DFT results

As3GaN4 (space group #156) / HSE / density of electronic states g(E) within roughly 0.2 eV on either side of the Fermi level 0.090 states/eV per atom
Si4GeSn3 (space group #35), ε_biax = +3% in the (001) plane / WC+SOC / density of electronic states g(E) within roughly 0.2 eV on either side of the Fermi level 0.047 states/eV per atom
MoNbS2Se2 (space group P-6m2), on the lattice of MoVS2Se2 / LDA / density of electronic states g(E) within roughly 0.2 eV on either side of the Fermi level 0.565 states/eV per atom
SnHf2 (space group #139) / LDA / density of electronic states g(E) within roughly 0.2 eV on either side of the Fermi level 0.495 states/eV per atom / mean Fermi velocity ⟨vF⟩ 3.346 10⁵ m/s
ZnAuCuZr (space group #216) / r²SCAN / density of electronic states g(E) within roughly 0.2 eV on either side of the Fermi level 0.349 states/eV per atom / mean Fermi velocity ⟨vF⟩ 5.556 10⁵ m/s / intraband plasma frequency ωp (isotropic average) 4.248 eV / bulk resistivity × MFP, directional mean 16.34 10⁻¹⁶ Ω m²
Mg2Sc3Ag (space group P4/mmm) / MS0 / density of electronic states g(E) within roughly 0.2 eV on either side of the Fermi level 0.817 states/eV per atom
TiV2Si2C5 (space group P3m1) / r2SCAN+SOC / density of electronic states g(E) within roughly 0.2 eV on either side of the Fermi level 0.447 states/eV per atom
Bi2Mn (space group #58) / r²SCAN (remark: not the ground state) / density of electronic states g(E) within roughly 0.2 eV on either side of the Fermi level 0.419 states/eV per atom / electron spin polarization in an energy window around EF 1.63 % / highest spin magnetic moment among all atomic sites 3.613 μ_B
KO2F2 (space group #12) / AM05 (remark: doubtful: it relaxed to a cell whose proportions differ from the given one's by over 8%) / density of electronic states g(E) within roughly 0.2 eV on either side of the Fermi level 0.884 states/eV per atom
Co3Fe2Mn (space group #123) / LDA / density of electronic states g(E) within roughly 0.2 eV on either side of the Fermi level 0.340 states/eV per atom / electron spin polarization in an energy window around EF 17.49 % / highest spin magnetic moment among all atomic sites 3.336 μ_B
Al5PtMoTi (space group #25) / r²SCAN / density of electronic states g(E) within roughly 0.2 eV on either side of the Fermi level 0.524 states/eV per atom
Pd3Se2 (space group #155), pressurized to 2.5 GPa / rSCAN / density of electronic states g(E) within roughly 0.2 eV on either side of the Fermi level 0.355 states/eV per atom
molybdenum diphosphide (space group #36), ε_biax = +1% in the (100) plane / LDA / density of electronic states g(E) within roughly 0.2 eV on either side of the Fermi level 0.163 states/eV per atom / total energy per atom referenced to zero strain 3.653 meV/atom / average of the two in-plane principal stresses (tension taken as positive) 4.154 GPa
CoMo2P (space group #38) / vdW-DF-cx / density of electronic states g(E) within roughly 0.2 eV on either side of the Fermi level 0.328 states/eV per atom / mean Fermi velocity ⟨vF⟩ 2.473 10⁵ m/s
Sr2Zn (space group I4/mcm) / HSE / density of electronic states g(E) within roughly 0.2 eV on either side of the Fermi level 0.829 states/eV per atom
LaYSn2 (space group P4/mmm), on the lattice of LaYAl2 / LDA / density of electronic states g(E) within roughly 0.2 eV on either side of the Fermi level 1.281 states/eV per atom / mean Fermi velocity ⟨vF⟩ 3.102 10⁵ m/s
Zr2CdN (space group #166) / GGA-PBEsol / density of electronic states g(E) within roughly 0.2 eV on either side of the Fermi level 0.540 states/eV per atom / mean Fermi velocity ⟨vF⟩ 3.898 10⁵ m/s / G_VRH 67.16 GPa / E_Hill 171.8 GPa / single-crystal elastic constant C11 247.6 GPa / single-crystal elastic constant C12 58.72 GPa
Mo4NiNb3 (space group #123) / AM05 / density of electronic states g(E) within roughly 0.2 eV on either side of the Fermi level 0.807 states/eV per atom
Sr2CuIn3 (space group Cm) / HISS / density of electronic states g(E) within roughly 0.2 eV on either side of the Fermi level 0.408 states/eV per atom
AgCu (space group #227), using the PdAg cell parameters / TM (remark: doubtful) / density of electronic states g(E) within roughly 0.2 eV on either side of the Fermi level 0.332 states/eV per atom
Al7Ba2Ge (space group #115) / HSE / density of electronic states g(E) within roughly 0.2 eV on either side of the Fermi level 0.176 states/eV per atom
Hf2WGa3 (space group R-3m), on the lattice of Hf2WAl3 / LDA / density of electronic states g(E) within roughly 0.2 eV on either side of the Fermi level 0.547 states/eV per atom
SnNbTiC (space group #164) / LDA (VWN) / density of electronic states g(E) within roughly 0.2 eV on either side of the Fermi level 0.495 states/eV per atom
L12 Al3Mg, using the MgGa3 cell parameters / HSE / density of electronic states g(E) within roughly 0.2 eV on either side of the Fermi level 0.282 states/eV per atom
Rh2In3 (space group P-3m1), -0.8% uniaxial strain along [0001] / HSE / density of electronic states g(E) within roughly 0.2 eV on either side of the Fermi level 0.530 states/eV per atom / total energy per atom referenced to zero strain 0.814 meV/atom / uniaxial stress σ (positive in tension) -1.493 GPa
TiVSiC3 (space group #156), pressurized to 6 GPa / GGA-PBEsol / density of electronic states g(E) within roughly 0.2 eV on either side of the Fermi level 0.420 states/eV per atom
Rh6TaW (space group #187) / optB88-vdW / density of electronic states g(E) within roughly 0.2 eV on either side of the Fermi level 0.679 states/eV per atom
NiNbB (space group #189) / LDA (remark: doubtful: the average over energy may be far from the value at the Fermi level itself, and can even change the other way) / density of electronic states g(E) within roughly 0.2 eV on either side of the Fermi level 0.458 states/eV per atom
Zr4CN3 (space group R-3m) / vdW-DF3-opt1 / density of electronic states g(E) within roughly 0.2 eV on either side of the Fermi level 0.305 states/eV per atom
MoSbBi (space group I4/mmm), +1% biaxial strain in the (001) plane / N12 / density of electronic states g(E) within roughly 0.2 eV on either side of the Fermi level 0.582 states/eV per atom
SnGe (space group #51), pressurized to 6 GPa / SOGGA / density of electronic states g(E) within roughly 0.2 eV on either side of the Fermi level 0.066 states/eV per atom
InCuTi2 (space group #123) / r2SCAN+SOC / density of electronic states g(E) within roughly 0.2 eV on either side of the Fermi level 0.595 states/eV per atom / highest spin magnetic moment among all atomic sites 0.869 μ_B / maximum absolute local orbital moment 0.013 μ_B